First-principles data

Experimentally, MgZn2 (η', distorted Ni2In (B8_2) type, P21/m) has a density of 4.34 g/cm³ (density from lattice constants, precipitate in Al-Zn-Mg alloy, electron diffraction). At the DFT (PBEsol) level, eta-MgZn₂ shows a density ρ of 5.41 g/cm3 and a DOS(EF) of 0.24 per eV per atom.